Simulation summary

The band of the skeletal bend at Ge bonded to three Ge and N (mixed with the torsion of CH3 bonded to N; motion of the slab's own bonds; one mode per cell) at the reacting site after the step Ge-H* + SiMe3(NMe2) → Ge-NMe2* + SiHMe3 on 2×1-reconstructed (100) face of germanium with one hydrogen atom chemisorbed on every dimer atom (computational cell 1.3 nm² in area) was studied in r2SCAN+rVV10 (remark: the product may have lower forms), where its wave number (harmonic) equals 310 cm-1 and its ν̃_harm with H replaced by ²H equals 282 cm-1.